DFT results

Al1 Sb1 Ti4, (110)-cut slab, thickness ≈ 10 Å, indices referred to the ordered cell, Ta substituted for the outermost Ti | DFT-r2SCAN | work function: 3.57 eV
Sr2CoReO6 (P21/c), (010) surface, 11.0 Å film | DFT-PBEsol (remark: not the ground state) | work function: 4.43 eV
YZr4Ru5 (P4/mmm), (110) surface, 4.6 Å film | DFT-HSE06 | work function: 3.93 eV
MnAl (manganese aluminum) (P4/mmm, no. 123), (101) facet, 12.8 Å thick film | DFT-PBEsol | work function: 4.69 eV
Ir1 Pd1 Rh1(101̄0) surface (P3̄m1, no. 164), 9.4 Å thick film | r2SCAN+SOC | work function: 5.07 eV
Fe1 Ni2(101̄0) surface (P6̄2m, no. 189), 5.9 Å thick film | DFT-r2SCAN | work function: 4.81 eV
Ca3 In2 Mg2, (001)-cut slab, ~10 Å thick, indexed on the ordered crystal's axes | HSEsol | work function: 2.51 eV
Mg1 Rh1 Zr1(001) surface (Pnma, no. 62), 4.1 Å thick film | DFT (LDA) | work function: 3.16 eV
Sc2 Y3(112̄0) surface (R3̄m, no. 166), 6.8 Å thick film | DFT-PBEsol | work function: 3.08 eV
Au4 Ni1 Y5(101) surface (P4/mmm, no. 123), 3.4 Å thick film | DFT-r2SCAN | work function: 3.50 eV
Al3 Ge2 Mg3 Pd1(101̄0) surface (P6̄2m, no. 189), 5.8 Å thick film | DFT-HSE06 | work function: 4.22 eV
Cu1 Fe1 Pd2(100) surface (I4/mmm, no. 139), 7.8 Å thick film | DFT-r2SCAN | work function: 4.54 eV
Ag5 Sc6 Sn1(001) surface (Immm, no. 71), 7.2 Å thick film | DFT-PBEsol | work function: 3.71 eV
Al4 Pt1 Ru3(112̄0) surface (R3̄m, no. 166), 6.3 Å thick film | DFT-HSE06 | work function: 4.75 eV
ScRu2CoGa4 (R-3m), (11-20) surface, 4.2 Å film | r2SCAN+rVV10 | work function: 4.02 eV
In1 La1 Pd1 Pt1(112̄0) surface (P6̄m2, no. 187), 4.6 Å thick film | optB88-vdW | work function: 3.62 eV
post-perovskite calcium iridate(110) surface, 9.0 Å thick film | GAM | work function: 4.77 eV
Rh7Ni2 (P-31m), (0001) surface, 12.8 Å film | DFT-r2SCAN | work function: 5.04 eV
Cu1 In1 Sn2(110) surface (P4/mmm, no. 123), 4.5 Å thick film | AM05 | work function: 4.25 eV
Al4 Sc1 Y5(110) surface (P4/mmm, no. 123), 7.5 Å thick film | WC | work function: 3.02 eV
Y6MnSn2 (P-62m), (10-10) surface, 7.0 Å film | optB88-vdW | work function: 2.71 eV
Co1 Mo3 Ni2 Si3(100) surface (Imm2, no. 44), 3.7 Å thick film | HSE12 | work function: 4.50 eV
Mo3 Nb1(110) surface (Fm3̄m, no. 225), 8.9 Å thick film | HSE12s | work function: 4.55 eV
Ga1 O3 V1(010) surface (Cmcm, no. 63), 12.1 Å thick film | BEEF-vdW (remark: not the ground state) | work function: 3.95 eV
TaSnS4 (C2/m), sheet, 5 layers | r2SCAN+D3(BJ) (remark: doubtful) | work function: 5.76 eV
C2 In1 Sn1 Y4(112̄0) surface (P6̄m2, no. 187), 3.6 Å thick film | DFT-PBEsol | work function: 2.39 eV
Co3 Ru2(100) surface (C2/m, no. 12), 3.6 Å thick film | DFT-r2SCAN | work function: 4.51 eV
Ta3Pd (Cmmm), (100) surface, 8.6 Å film | DFT-HSE06 | work function: 4.01 eV
TaAlSi, (0001) film, about 11 Å thick, with Ga for the outermost Al | DFT-r2SCAN | work function: 3.90 eV
Ag1 Ru2 Y4, (0001)-cut slab, ~8 Å thick, indexed on the ordered crystal's axes | DFT-HSE06 | work function: 2.65 eV
Co1 Ge1 V1(100) surface (Pnma, no. 62), 11.9 Å thick film | r2SCAN+rVV10 | work function: 4.09 eV
Ag1 Ba2(110) surface (I4/mmm, no. 139), 11.5 Å thick film | DFT-PBEsol | work function: 2.39 eV